DFT results

| formula | functional | remark | valence band lineup (film measured from the substrate) [eV] | conduction band lineup (film measured from the substrate) [eV] |
|---|---|---|---|---|
| SrZn2As2(0001) grown on AgAlTe2(110) | r2SCAN+rVV10 with HSE06 band edges | - | 0.38 | -0.50 |
| SrGa2Te4(010) grown on InGaO3(10-10) | r2SCAN+rVV10 with HSE06 band edges | - | 2.79 | 0.34 |
| CdSnAs2(100) grown on GaSb(100), fit 2 | r2SCAN+rVV10 with HSE06 band edges | not checked against measurements | -0.42 | -0.84 |
| CuAlTe2(001) grown on ZnTe(100), fit 2 | hybrid DFT (HSE06) | not checked against measurements | 0.29 | 0.36 |